Calculated properties

Task: estimate the harmonic transition-state theory on r2SCAN+rVV10//rev-vdW-DF2 result for the reaction MoCp(CO)2(NO)* → MoCp(CO)(NO)* + CO* on Mo(110) precovered with 9.1 NH per nm² (simulation cell of 1.75 nm² in the surface plane) (remark: the same calculation in rev-vdW-DF2 missed its lab check on clean surfaces' barriers; the layer has a lower arrangement that the search missed; the barrier may be too high, as the path starts above the reactants' lowest state; may be too fast, as any rise to the separated fragments isn't counted).
Answer: lg(k_fwd/s⁻¹) at 200 °C -1.7, lg(k_fwd/s⁻¹) at 300 °C 1.0, lg(k_fwd/s⁻¹) at 400 °C 2.9 and decadic logarithm of the reactive sticking coefficient at 300 °C in the absence of blocking by the layer 0.0

Task: estimate the harmonic transition-state theory on optB88-vdW//rev-vdW-DF2 result for CHCHCHCHCCHCH(ads) → CHCHCCHCHCHC(ads) + H(ads) on the Rh(100) surface (remark: the same calculation in rev-vdW-DF2 missed its lab check on barriers).
Answer: lg(k_fwd/s⁻¹) at 200 °C 8.1, lg(k_fwd/s⁻¹) at 300 °C 9.1, lg(k_fwd/s⁻¹) at 400 °C 9.8 and log10 of the reverse reaction rate per site in s⁻¹ at unit coverages and 300 °C 6.6

Q: What does harmonic transition-state theory on r2SCAN+rVV10//rev-vdW-DF2 give for SiH₃Cl* → SiH₂Cl* + H* on Si-terminated C54-TiSi₂(111) with 15.4 F/nm² preadsorbed (simulation cell of 1.36 nm² in the surface plane) (remark: the same calculation in rev-vdW-DF2 missed its lab check on clean surfaces' barriers; the surface itself rearranges; the layer rearranges into a lower form than its reference; the layer has a lower arrangement that the search missed; the barrier may be too high, as the path starts above the reactants' lowest state; counts from the reactant's rearranged layer; the top may be too high, as its layer is in a higher form than the reactant's; may include a further rebuilding of the surface)?
A: The lg(k_fwd/s⁻¹) at 200 °C is -12.9, the lg(k_fwd/s⁻¹) at 300 °C is -8.8 and the lg(k_fwd/s⁻¹) at 400 °C is -5.9.

Task: estimate the harmonic transition-state theory on optB88-vdW//rev-vdW-DF2 result for the dissociation of adsorbed HCOOH into adsorbed CHOH and O on the Ir(111) surface precovered with 1.9 MeCp ligands per nm² (simulation cell of 1.61 nm² in the surface plane) (remark: the same calculation in rev-vdW-DF2 missed its lab check on clean surfaces' barriers).
Answer: lg(k_fwd/s⁻¹) at 200 °C 4.1, lg(k_fwd/s⁻¹) at 300 °C 5.4, lg(k_fwd/s⁻¹) at 400 °C 6.4 and log10 of the reverse reaction rate per site in s⁻¹ at unit coverages and 300 °C 7.2

Task: estimate the harmonic transition-state theory on r2SCAN+rVV10//rev-vdW-DF2 result for the elementary step Hf(NH₂)F₂* → Hf(NH₂)F* + F* at the Hf/N-terminated (100) surface of HfN (remark: the same calculation in rev-vdW-DF2 missed its lab check on barriers).
Answer: lg(k_fwd/s⁻¹) at 200 °C 2.3, lg(k_fwd/s⁻¹) at 300 °C 4.0, lg(k_fwd/s⁻¹) at 400 °C 5.2 and log10 of the reverse reaction rate per site in s⁻¹ at unit coverages and 300 °C 5.3

Task: estimate the harmonic transition-state theory on optB88-vdW//rev-vdW-DF2 result for SiH₃CH₃* dissociation to SiH₂CH₃* + H* on the Ni/Si termination of NiSi(111), EtCp-precovered at 1.9 nm⁻² (simulation cell of 1.54 nm² in the surface plane) (remark: the same calculation in rev-vdW-DF2 missed its lab check on clean surfaces' barriers; no saddle was found on the path).
Answer: lg(k_fwd/s⁻¹) at 200 °C 12.9, lg(k_fwd/s⁻¹) at 300 °C 13.0, lg(k_fwd/s⁻¹) at 400 °C 13.1 and log10 of the reverse reaction rate per site in s⁻¹ at unit coverages and 300 °C 1.6

Q: What does harmonic transition-state theory on optB88-vdW//rev-vdW-DF2 give for the reaction Ru(tmm)(CO)3* → Ru(CH2C(CH)CH2)(CO)3* + H* on Ru(10-15) precovered with 8.9 CO per nm² (1.69 nm² cell, tmm: trimethylenemethane) (remark: the same calculation in rev-vdW-DF2 missed its lab check on clean surfaces' barriers; an adsorbed state may be short-lived; may be too fast, as any rise to the separated fragments isn't counted)?
A: The lg(k_fwd/s⁻¹) at 200 °C is 2.0, the lg(k_fwd/s⁻¹) at 300 °C is 4.0 and the lg(k_fwd/s⁻¹) at 400 °C is 5.4.

Q: What does harmonic transition-state theory on optB88-vdW//rev-vdW-DF2 give for the reaction Ni(acac)2* → Ni(CH3C(O)CC(CH3)O)(acac)* + H* on Al/Ni-terminated NiAl(110) precovered with 11.0 H per nm² (1.64 nm² cell, acac: acetylacetonate) (remark: the same calculation in rev-vdW-DF2 missed its lab check on clean surfaces' barriers; may be too fast, as any rise to the separated fragments isn't counted)?
A: The lg(k_fwd/s⁻¹) at 200 °C is -11.8, the lg(k_fwd/s⁻¹) at 300 °C is -7.6, the lg(k_fwd/s⁻¹) at 400 °C is -4.7 and the decadic logarithm of the reactive sticking coefficient at 300 °C in the absence of blocking by the layer is -8.7.

Q: What does harmonic transition-state theory on optB88-vdW//rev-vdW-DF2 give for *Al(CH₂CHCH₂)Cl → *AlCl + *CH₂CHCH₂ on the Al-terminated (101̄1) facet of Ni₂Al₃ (remark: the same calculation in rev-vdW-DF2 missed its lab check on barriers)?
A: The lg(k_fwd/s⁻¹) at 200 °C is 5.9, the lg(k_fwd/s⁻¹) at 300 °C is 7.4, the lg(k_fwd/s⁻¹) at 400 °C is 8.4 and the log10 of the reverse reaction rate per site in s⁻¹ at unit coverages and 300 °C is 3.5.

Q: What does harmonic transition-state theory on optB88-vdW//rev-vdW-DF2 give for CH₃N(C)CHCH(O)N(CH₂)CH₃(ads) → CH₃N(C)CHCH(O)N(CH)CH₃(ads) + H(ads) on the Co(0001) surface (remark: the same calculation in rev-vdW-DF2 missed its lab check on barriers)?
A: The lg(k_fwd/s⁻¹) at 200 °C is 6.7, the lg(k_fwd/s⁻¹) at 300 °C is 7.9, the lg(k_fwd/s⁻¹) at 400 °C is 8.8 and the log10 of the reverse reaction rate per site in s⁻¹ at unit coverages and 300 °C is 6.1.

Task: estimate the harmonic transition-state theory on rev-vdW-DF2 result for the reaction SiH3N(CH3)2* → N(CH3)2* + SiH3* on Si-terminated tetragonal WSi2(112) precovered with 4.0 N(CH3)2 per nm² (simulation cell of 1.24 nm² in the surface plane) (remark: this method missed its lab check on clean surfaces' barriers; only an estimate, as no saddle converged; may be too fast, as any rise to the separated fragments isn't counted).
Answer: lg(k_fwd/s⁻¹) at 200 °C -8.3, lg(k_fwd/s⁻¹) at 300 °C -5.1, lg(k_fwd/s⁻¹) at 400 °C -2.9 and decadic logarithm of the reactive sticking coefficient at 300 °C in the absence of blocking by the layer -18.5

Task: estimate the harmonic transition-state theory on optB88-vdW//rev-vdW-DF2 result for the reaction C6H6* → cyclo[CCHCHCHCHCH]* + H* on Si-terminated Mo3Si(110) precovered with 17.7 Si per nm² (1.35 nm² cell) (remark: the same calculation in rev-vdW-DF2 missed its lab check on clean surfaces' barriers; the search may have missed a lower arrangement of the layer).
Answer: lg(k_fwd/s⁻¹) at 200 °C 0.9, lg(k_fwd/s⁻¹) at 300 °C 2.9, lg(k_fwd/s⁻¹) at 400 °C 4.2 and log10 of the reaction probability per gas-surface collision at 300 °C -6.2

Task: estimate the harmonic transition-state theory on optB88-vdW//rev-vdW-DF2 result for the reaction Al(iPr-amd)(C2H5)* → Al(C2H5)* + iPr-amd* on Al/Cu-terminated η2-CuAl(001) (axes b < c < a) (iPr-amd: N,N'-diisopropylacetamidinate) (remark: the same calculation in rev-vdW-DF2 missed its lab check on barriers; a much lower path may exist).
Answer: lg(k_fwd/s⁻¹) at 200 °C 0.9, lg(k_fwd/s⁻¹) at 300 °C 3.4, lg(k_fwd/s⁻¹) at 400 °C 5.1 and log10 of the reverse reaction rate per site in s⁻¹ at unit coverages and 300 °C 4.3

Task: estimate the harmonic transition-state theory on optB88-vdW//rev-vdW-DF2 result for the reaction Ru(EtCp)2* → Ru(cyclo[C(CH2CH2)CHCHCHCH])(EtCp)* + H* on Al/Ru-terminated RuAl(110) (remark: the same calculation in rev-vdW-DF2 missed its lab check on barriers).
Answer: lg(k_fwd/s⁻¹) at 200 °C 5.1, lg(k_fwd/s⁻¹) at 300 °C 6.3, lg(k_fwd/s⁻¹) at 400 °C 7.2 and log10 of the reaction probability per gas-surface collision at 300 °C -0.2

Q: What does harmonic transition-state theory on rev-vdW-DF2 give for CH₂CHC* → CHCHC* + H* on the Al-terminated D0₂₃ ZrAl₃(110) surface (remark: this method missed its lab check on barriers)?
A: The lg(k_fwd/s⁻¹) at 200 °C is 0.3, the lg(k_fwd/s⁻¹) at 300 °C is 2.5, the lg(k_fwd/s⁻¹) at 400 °C is 4.1 and the log10 of the reverse reaction rate per site in s⁻¹ at unit coverages and 300 °C is 2.2.

Task: estimate the harmonic transition-state theory on RPBE//rev-vdW-DF2 result for the reaction TiF4* → TiF3* + F* on Al-terminated γ-TiAl(110) precovered with 8.8 CH3 per nm² (simulation cell of 1.37 nm² in the surface plane) (remark: the surface itself rearranges; the layer rearranges into a higher form than its reference, and a lower one may exist; the layer has a lower arrangement that the search missed; the barrier may be too high, as the path starts above the reactants' lowest state; the search may have missed a lower arrangement of the layer; may include a further rebuilding of the surface; the layer is metastable; may be too fast, as any rise to the separated fragments isn't counted; the reactant is unbound in this method, so this means little).
Answer: lg(k_fwd/s⁻¹) at 200 °C -3.5, lg(k_fwd/s⁻¹) at 300 °C -0.6 and lg(k_fwd/s⁻¹) at 400 °C 1.4

Q: What does harmonic transition-state theory on optB88-vdW//rev-vdW-DF2 give for SiCl₃OH* dissociation to SiCl₂OH* and Cl* on Mo/Si-terminated t-MoSi₂(110) (remark: the same calculation in rev-vdW-DF2 missed its lab check on barriers)?
A: The lg(k_fwd/s⁻¹) at 200 °C is 12.3, the lg(k_fwd/s⁻¹) at 300 °C is 12.3, the lg(k_fwd/s⁻¹) at 400 °C is 12.3, the log10 of the reverse reaction rate per site in s⁻¹ at unit coverages and 300 °C is 8.4 and the log10 of the reaction probability per gas-surface collision at 300 °C is 0.0.

Q: What does harmonic transition-state theory on rev-vdW-DF2 give for the reaction Co(Me-amd)2* → Co(CH3NC(CH3)NCH2)(Me-amd)* + H* on Co/Si-terminated CoSi(100) precovered with 3.8 I per nm² (1.56 nm² cell, Me-amd: N,N'-dimethylacetamidinate) (remark: this method missed its lab check on clean surfaces' barriers; the barrier may be far too high, as the path may not begin at the reactant's lowest pose; the search may have missed a lower arrangement of the layer; may be too fast, as any rise to the separated fragments isn't counted)?
A: The lg(k_fwd/s⁻¹) at 200 °C is -6.0, the lg(k_fwd/s⁻¹) at 300 °C is -2.5 and the lg(k_fwd/s⁻¹) at 400 °C is -0.1.

Q: What does harmonic transition-state theory on RPBE//rev-vdW-DF2 give for the reaction Ti(CH3CH(CH3)O)2* → Ti(CH3CH(CH3)O)* + CH3CH(CH3)O* on Si/Ti-terminated Ti5Si3(0001) (remark: the program warned about an electronic state; the saddle has no imaginary mode on a rigid slab)?
A: The lg(k_fwd/s⁻¹) at 200 °C is 4.3, the lg(k_fwd/s⁻¹) at 300 °C is 5.7, the lg(k_fwd/s⁻¹) at 400 °C is 6.7 and the log10 of the reverse reaction rate per site in s⁻¹ at unit coverages and 300 °C is 4.4.

Q: What does harmonic transition-state theory on r2SCAN+rVV10//rev-vdW-DF2 give for CH₃N(CH₃)CH₂CHN(CH₃)CH₃(ads) → CH₃N(CH₃)CH₂CH(ads) + N(CH₃)₂(ads) on mixed-terminated (Co/Si) CoSi₂(110) (remark: the same calculation in rev-vdW-DF2 missed its lab check on barriers)?
A: The lg(k_fwd/s⁻¹) at 200 °C is 4.0, the lg(k_fwd/s⁻¹) at 300 °C is 5.7, the lg(k_fwd/s⁻¹) at 400 °C is 6.9 and the log10 of the reverse reaction rate per site in s⁻¹ at unit coverages and 300 °C is -4.2.

Q: What does harmonic transition-state theory on rev-vdW-DF2 give for MoOCl₃_ads → MoCl₃_ads + O_ads on silicon-terminated Mo₅Si₃(110) (remark: this method missed its lab check on barriers; a bond is so stretched that an adsorbate may be little more than its pieces; the barrier may be far too high, as the path may not begin at the reactant's lowest pose)?
A: The lg(k_fwd/s⁻¹) at 200 °C is 5.5, the lg(k_fwd/s⁻¹) at 300 °C is 6.8 and the lg(k_fwd/s⁻¹) at 400 °C is 7.7.

Q: What does harmonic transition-state theory on r2SCAN+rVV10//rev-vdW-DF2 give for the reaction AlH3(N(CH3)3)* → AlH2(N(CH3)3)* + H* on Al-terminated θ-CuAl2(001) precovered with 1.1 iPr-amd per nm² (1.83 nm² cell, iPr-amd: N,N'-diisopropylacetamidinate) (remark: the same calculation in rev-vdW-DF2 missed its lab check on clean surfaces' barriers; the saddle is mainly another motion than the bond's breaking; may be too fast, as any rise to the separated fragments isn't counted)?
A: The lg(k_fwd/s⁻¹) at 200 °C is 7.2, the lg(k_fwd/s⁻¹) at 300 °C is 8.3, the lg(k_fwd/s⁻¹) at 400 °C is 9.1 and the decadic logarithm of the reactive sticking coefficient at 300 °C in the absence of blocking by the layer is 0.0.

Q: What does harmonic transition-state theory on rev-vdW-DF2 give for the reaction SiCl* → Cl* + Si* on Ru/Si-terminated CsCl-type RuSi(110) precovered with 14.4 Si per nm² (simulation cell of 0.97 nm² in the surface plane) (remark: this method missed its lab check on clean surfaces' barriers; the surface itself rearranges; an adsorbed state may be short-lived; the barrier may be too high, as the path starts above the reactants' lowest state; the saddle has no imaginary mode on a rigid slab)?
A: The lg(k_fwd/s⁻¹) at 200 °C is 1.8, the lg(k_fwd/s⁻¹) at 300 °C is 3.8, the lg(k_fwd/s⁻¹) at 400 °C is 5.2 and the log10 of the reverse reaction rate per site in s⁻¹ at unit coverages and 300 °C is 3.8.

Q: What does harmonic transition-state theory on RPBE//rev-vdW-DF2 give for CH₃CHCH₂* → CH₂CHCH₂* + H* on Al/Rh-terminated RhAl(110) with 5.9 preadsorbed Al(CH₃) per nm² (simulation cell of 1.01 nm² in the surface plane) (remark: the layer rearranges into a higher form than its reference, and a lower one may exist)?
A: The lg(k_fwd/s⁻¹) at 200 °C is -27.7, the lg(k_fwd/s⁻¹) at 300 °C is -21.0, the lg(k_fwd/s⁻¹) at 400 °C is -16.3 and the decadic logarithm of the reactive sticking coefficient at 300 °C in the absence of blocking by the layer is -37.4.

Q: What does harmonic transition-state theory on optB88-vdW//rev-vdW-DF2 give for the reaction Ni(CH3NC(CH3)NCH2)(Me-amd)* → Ni(Me-amd)* + CH3NC(CH3)NCH2* on Ni(111) (Me-amd: N,N'-dimethylacetamidinate) (remark: the same calculation in rev-vdW-DF2 missed its lab check on barriers; the barrier may be too low, as DFT didn't follow the whole path; DFT didn't follow the whole path)?
A: The lg(k_fwd/s⁻¹) at 200 °C is 4.9, the lg(k_fwd/s⁻¹) at 300 °C is 6.7, the lg(k_fwd/s⁻¹) at 400 °C is 7.9 and the log10 of the reverse reaction rate per site in s⁻¹ at unit coverages and 300 °C is 5.3.

Q: What does harmonic transition-state theory on optB88-vdW//rev-vdW-DF2 give for the elementary step SiH₃CH₃* → CH₃* + SiH₃* over the Si termination of NiSi₂(111) covered by an additional 15.6 Si atoms per nm² (simulation cell of 1.15 nm² in the surface plane) (remark: the same calculation in rev-vdW-DF2 missed its lab check on clean surfaces' barriers)?
A: The lg(k_fwd/s⁻¹) at 200 °C is -7.4, the lg(k_fwd/s⁻¹) at 300 °C is -4.1, the lg(k_fwd/s⁻¹) at 400 °C is -1.8 and the log10 of the reaction probability per gas-surface collision at 300 °C is -16.3.